Calculated properties

formula	case	theory	remark	shortest C-F bond distance [angstrom]	longest C–F bond [angstrom]	z − z(top heavy atom of the adsorbate-free surface) [angstrom]
HfO2(001) (monoclinic, fluorinated, bridging F: 7.6 nm⁻²)	C atom (bonded to 4 F) of intact adsorbed CF4, coverage 0.95 per nm²	r²SCAN+rVV10	one of several forms of this termination; the surface is metastable, as it has a lower form	1.31	1.36	2.1